Calculated properties

Mo lattice diffusion in face-centred cubic Ir | r2SCAN meta-GGA (remark: this method missed its lab check) | migration energy of the Mo–vacancy pair on Ir sites 3.04 eV
beta-Ga2O3 (C2/m), Fe on Ga's site next to Ge on Ga's site, charge +1, spin 5/2, on the Ga site with 4 O at a mean 1.84 Å and the Ga site with 6 O at a mean 2.00 Å, about C1 symmetry, nucleus: O with 3 Ga at 1.85 to 2.09 Å and 1 Fe at 2.10 Å, 2.1 Å from the atom with the most spin | PBEsol on HSE06 geometries | isotropic ¹⁷O HFCC -10.0 MHz | electron–nuclear dipolar coupling constant T for ¹⁷O (A∥ = A$_{iso}$ + 2T) -2.67 MHz | nuclear quadrupole coupling constant of ¹⁷O -2.71 MHz | Voronoi spin population of the atom 0.090 electrons
(Mg, Sb) co-doped rutile TiO$_{2}$ with 1 Mg and 2 Sb on Ti sites in 16 formula units, energetically most favorable arrangement found, stress-free monoclinic cell (Cm), referred to ideal rutile axes with a ≤ b | PBEsol on r²SCAN+rVV10 geometries (remark: not checked against measurements; the rutile cell can't hold a distortion that may lower it; its symmetry isn't settled) | mean Born effective charge Z*$_{aa}$ of Ti 5.90 e | average Born effective charge of Ti along the b axis 5.90 e | mean cc component of the Born effective charge tensor of Ti 7.39 e | mean Born effective charge Z*$_{aa}$ of Sb 5.70 e | average Born effective charge of Sb along the b axis 5.70 e | mean cc component of the Born effective charge tensor of Sb 5.32 e
Mg/W co-substituted Hf$_{0.5}$Zr$_{0.5}$O$_{2}$ (monoclinic, P21/c) with cation fractions of 6.25% and 6.25%, respectively, stress-free, Hf$_{14}$Zr$_{14}$Mg$_{2}$W$_{2}$O$_{64}$ SQS supercell, one configuration | HSE06 on r²SCAN+rVV10 geometries (remark: not checked against measurements) | highest occupied level relative to that of the polar Pca2_1 phase, aligned at the anions 0.01 eV | CBM position referenced to the CBM of the polar Pca21 phase, using anion alignment -0.11 eV
Si-terminated NbSi$_{2}$(10-12) with subsurface interstitial O, oxygen overlayer of 9.8 atoms/nm² (10 per cell), most loosely bound atom at its most stable interstitial site 2.15–4.3 Å deep, others left adsorbed | rev-vdW-DF2 (remark: the layer reconstructs the surface, and other reconstructions may be lower) | max. host atom displacement (combined effect of all O in the cell) 1.31 Å | lattice distortion energy of the host per cell, induced by all O atoms together 5.02 eV
MoCl$_{5}$* on Si-precovered Mo(321), 5.4 Si nm⁻², slab area 1.11 × 10⁻¹⁴ cm² per cell | optB88-vdW//rev-vdW-DF2 (remark: the same calculation in rev-vdW-DF2 missed its lab check on clean surfaces; an adsorbed state may be short-lived; it may split as it lands; the clean surface was searched harder than the layer) | adsorption energy difference from the bare surface (positive if weaker) 2.73 eV
TeH(NiPr$_{2}$) → Te(NiPr$_{2}$) + H (gas phase) | CCSD(T)//ωB97X-D3(BJ) (remark: not checked against measurements) | ΔE$_{diss}$(0 K) 2.44 eV
Al3Zr (I4/mmm), free-standing 0.81 nm diameter [100] nanowire, D023 structure, 12 atoms per repeat, as Al9Zr3 | r2SCAN meta-GGA | bond deficit of the ideal cut normalised to the bulk bond count (r$_{cut}$ = 3.4 Å) 36 % | share of atoms with fewer nearest neighbours than in the bulk (ideal cut) 100 %
SiO$_{2}$/Si(110) stack, O atom (bonded to 1 B at 1.36 Å and 1 Si at 1.62 Å with an angle of 130°; bonded to the added B; 5.2 Å into the amorphous SiO2 from the interface) at a Si dangling bond (backed by three O) with B in place of the Si (charge 0; 4.1 Å into the amorphous SiO2 from the interface) in a stack | HSE06 ΔSCF (remark: atoms' shifts narrowly missed their lab check; one small model of the interface) | O 1s binding energy shift relative to the average inside the defect-free amorphous SiO$_{2}$ 0.13 eV
amorphous In-Zn-O with In:Zn = 1:5, Zn atom (bonded to 4 O; 3.86 Å from the defect) at an O vacancy holding one H (charge +1; as H on metal; the missing O was bonded to 4 Zn; nearest metals Zn at 1.9 Å, Zn at 1.9 Å, Zn at 2.1 Å, Zn at 2.6 Å and Zn at 3.2 Å) | r2SCAN meta-GGA (remark: such values missed their lab check; a learned potential made the glass) | nuclear quadrupole coupling constant C_Q of ⁶⁷Zn -24.5 MHz | asymmetry parameter of the nuclear quadrupole interaction 0.41
bare (0001)-oriented Co, band of the bend of CH bonded to two C (the 3rd highest in wavenumber of 3 such; one mode per cell) at the reacting site after the step aniline → NHPh* + H* (aniline dissociates at a bond to H), computational cell 0.8 nm² in area | rev-vdW-DF2 (remark: not checked against measurements; the product may have lower forms) | infrared intensity per cell for polarization perpendicular to the surface 2.2 km/mol
am-In$_{2}$O$_{3}$, O atom (bonded to 3 In; 2.85 Å from the defect) at an O vacancy holding two H (charge +2; as one H on metal and a hydroxyl; the missing O was bonded to 4 In; nearest metals In at 2.0 Å, In at 2.3 Å, In at 2.4 Å, In at 2.9 Å and In at 4.0 Å) | r2SCAN meta-GGA (remark: not checked against measurements; a learned potential made the glass; without the cell's charged background, about 0.2 eV higher per unit of positive charge; with the core hole its sign may differ) | initial-state oxygen 1s core-electron binding energy minus its mean value in the film without defects 0.10 eV | initial-state O 1s core-level binding energy shift relative to the same atom in the defect-free structure 0.59 eV